Simulation summary

- Sc2FeRu3C2P2 (Cm): DFT (r2SCAN) mean nearest-neighbour distance of Fe 1.745 Å, mean nearest-neighbour distance of Ru 1.848 Å
- Mo3S2Se3Te (Cm), sheet, 1 layer: rVV10 calculated bandgap energy 1.41 eV
- Nb₃MoRu₂ (Cmmm, No. 65), (100) slab, 8.9 Å film: hybrid DFT (HSE06) density of states within about 0.2 eV of the Fermi energy 0.589 states/eV per atom
- ordered Ga₀.₂Al₀.₈P₀.₈As₀.₂ (Imm2, No. 44), (100) slab, 3.9 Å film: DFT (r2SCAN) calculated direct band gap 2.557 eV
- ordered Cs₀.₅Rb₀.₅Mg₂Hg₂As₃ (Fmmm, No. 69): DFT (LDA) (remark: doubtful: it includes the strain energy of another functional's geometry) CsMg₂Hg₂As₃–RbMg₂Hg₂As₃ mixing energy (Pmmm endmembers as reference) 0.898 meV per atom
- ordered CdS₀.₂₅Se₀.₇₅ (Amm2, No. 38), neutral S on the Se site (site 1 of 2), 32-atom cell, from the pure elements: r2SCAN+D3(BJ)-ATM (remark: doubtful: it includes the strain energy of another functional's geometry) ΔEf -0.17 eV
- ZrCoSi (Pnma, No. 62), (001) slab, 14.1 Å film: hybrid DFT (HSE06) calculated bandgap energy 0.00 eV
- AgBrCl, sheet: DFT (r2SCAN) cell length a 3.593 Å, lattice constant b 7.471 Å, out-of-plane distance between the outermost atoms 3.259 Å
- LaRh2Zn3 (P6/mmm), neutral La-on-Rh antisite, 36-atom cell, from the pure elements: DFT-PBEsol ΔEf 2.08 eV
- Mn2Cr3GaS8 (R-3m), Fe substituting for Mn, 1 in 4: DFT (r2SCAN) calculated largest energy gap near the Fermi level 0.339 eV, calculated electronic gap between occupied and empty levels 0.000 eV
- Y₃Sc₃IrTe₂ (P31m, No. 157), neutral interstitial N atom, 27-atom cell: DFT (r2SCAN) maximum host-atom displacement Δr_max 0.291 Å
- ordered In₀.₆₂₅Al₀.₃₇₅P₀.₁₂₅Sb₀.₈₇₅ (Pm, No. 6), neutral In monovacancy (site 4 of 5), 32-atom cell, from the pure elements: DFT-PBEsol (remark: doubtful) ΔEf 2.39 eV
- Y2O2BrI (P4mm), Se substituting for Br, 1 in 4: evGW@r2SCAN calculated largest energy gap near the Fermi level 2.917 eV, calculated electronic gap between occupied and empty levels 2.298 eV
- ordered Sn₀.₂Ge₀.₈S₀.₂Se₀.₈ (R3m, No. 160): hybrid DFT (HSE06) ΔEf -0.21 eV per atom
- CaO3 (Aea2), (100) surface, 11.3 Å film: DFT (r2SCAN) E_vac − E_CBM 2.21 eV
- ordered ScOCl₀.₅Br₀.₅ (Pmm2, No. 25), 2D slab, 1 layer: HSE06+D3 calculated bandgap energy 4.88 eV
- CsHg₂GaTe₄ (I222, No. 23), (001) slab, 18.9 Å film: PBEsol+D3(BJ) (remark: doubtful: it includes the strain energy of another functional's geometry) surface energy γ 0.26 J m-2
- FeCo₃Pt (P2₁/m, No. 11): DFT (r2SCAN) shortest interatomic distance 2.442 Å
- SrPbTe₂ (P3̄1m, No. 162): SevenNet-l3i5 (machine-learned potential) compression modulus 29 GPa
- orthorhombic MnAl₆, Pt-on-Mn substitution, 1 in 6: TPSS density of states within about 0.4 eV of the Fermi energy 0.312 states/eV per atom
- β-RbCrCl₃, (100) slab, 12.0 Å film: DFT-PBEsol (remark: not the ground state) maximum local spin moment 3.481 Bohr magnetons
- PbHgZn2Te4 (Pmm2), neutral Pb interstitial, 32-atom cell, from the pure elements: hybrid DFT (HSE06) ΔEf 1.50 eV
- Pt3Ni5GeSi3 (Pm): optB88-vdW density of states within about 0.4 eV of the Fermi energy 0.243 states/eV per atom
- yttrium fluoroselenide (YSeF) (P6₃/mmc, No. 194), (101̄0) slab, 7.0 Å film: DFT (r2SCAN) IP 6.89 eV
- TiMn₂Ga₅ (I4/mmm, No. 139), (100) slab, 9.5 Å film: vdW-DF-C09 net spin moment 0.66 Bohr magnetons per atom
- α-bismuth ferrite, Ag-on-Bi substitution, 1 in 6: DFT (r2SCAN) cell length a 5.550 Å, lattice parameter c 13.60 Å, doped-site bond distance d_avg, averaged over the 6 nearest neighbours 2.529 Å, per-atom volume change ΔV/V0 -3.356 %
- Ba2PbZr3O9 (C2): DFT-PBEsol electron effective mass m* 0.63 m_e
- scheelite-type gadolinium vanadate, (001) slab, 8.5 Å film: DFT-PBEsol IP 7.16 eV
- W₃Al₈, (100)-cut slab, about 13 Å thick ({320} on the underlying tetragonal axes), with Ti for the outermost Al: DFT-PBEsol density of states within about 0.2 eV of the Fermi energy 0.423 states/eV per atom
- lanthanum cobaltite (LaCoO₃) (Pnma, No. 62), (001) slab, 10.8 Å film: DFT (r2SCAN) WF 5.22 eV
- orthorhombic copper germanium selenide, Co-on-Cu substitution, 25% Co: DFT-PBEsol density of states within about 0.4 eV of the Fermi energy 0.368 states/eV per atom, spin polarisation of the electronic states near the Fermi level -34.26 %, net μ_spin per cell 1.857 Bohr magnetons, maximum local spin moment 1.495 Bohr magnetons
- CaAu3Al7 (R-3c), neutral Ca vacancy, 44-atom cell, from the pure elements: r2SCAN+D3(BJ) (remark: doubtful: it includes the strain energy of another functional's geometry) ΔEf 3.43 eV